Computed values

A neutral O interstitial in Ti8C4N3O [R-3m] (32-atom cell) was studied in SCAN, where its density of electronic states g(E) within roughly 0.4 eV on either side of the Fermi level equals 0.319 states/eV per atom.
In_Nb in trigonal niobium monosulfide (NbS) [P3m1] (1 in 18) was studied in GFN1-xTB (tight binding) (remark: doubtful: it relaxed to a cell whose proportions differ from the given one's by over 8%), where its density of electronic states g(E) within roughly 0.4 eV on either side of the Fermi level equals 1.332 states/eV per atom.
Within DFT (r2SCAN), V_Se[0] (site 6 of 7) in monoclinic TaW₃SSe₇ [Cm] (24-atom cell) (remark: doubtful: the cells may differ in a second way, such as a distortion that only some of them made, so their differences needn't come from the stated change) is found to have a density of electronic states g(E) within roughly 0.4 eV on either side of the Fermi level of 0.248 states/eV per atom.
Within DFT (PBEsol), Ru_Pt[0] in tetragonal Ru₃Pt₂ [I4/mmm] (25-atom cell) is found to have a density of electronic states g(E) within roughly 0.4 eV on either side of the Fermi level of 1.027 states/eV per atom.
Within HISS, rhombohedral HfNb₃WC₅ [R3m] is found to have a density of electronic states g(E) within roughly 0.4 eV on either side of the Fermi level of 0.238 states/eV per atom.
Pd substituting for In in rock-salt InN [Fm-3m] (12.5% Pd) was studied in DFT (PBEsol), where its density of electronic states g(E) within roughly 0.4 eV on either side of the Fermi level equals 0.109 states/eV per atom.
La substituting for Ca in CaRh3Sn2 [P6mm] (1 in 6) was studied in DFT (PBEsol), where its density of electronic states g(E) within roughly 0.4 eV on either side of the Fermi level equals 0.498 states/eV per atom.
TaTiV3Cu [R3m] was studied in DFT (LDA), where its density of electronic states g(E) within roughly 0.4 eV on either side of the Fermi level equals 1.218 states/eV per atom.
Within MS1, a neutral Fe vacancy in TaFeAs [Pnma] (24-atom cell) is found to have a density of electronic states g(E) within roughly 0.4 eV on either side of the Fermi level of 0.544 states/eV per atom.
Ga_B in AlB2-type zirconium diboride (1 in 16) was studied in DFT (LDA), where its density of electronic states g(E) within roughly 0.4 eV on either side of the Fermi level equals 0.111 states/eV per atom.
Hg_Al (site 3 of 3) in rhombohedral Co₂NiAl₅ [R3̄m] (20% Hg) was studied in DFT (r2SCAN), where its density of electronic states g(E) within roughly 0.4 eV on either side of the Fermi level equals 0.622 states/eV per atom, its spin polarisation near the Fermi level equals -47.04 %, its cell spin magnetic moment equals 4.185 μ_B and its largest atomic spin magnetic moment equals 1.808 μ_B.
Within DFT (PBEsol), Ag_Ni in tetragonal MnPdNiAu [I4̄m2] (1 in 8) is found to have a density of electronic states g(E) within roughly 0.4 eV on either side of the Fermi level of 0.858 states/eV per atom, a spin polarisation near the Fermi level of -0.70 % and a largest atomic spin magnetic moment of 3.800 μ_B.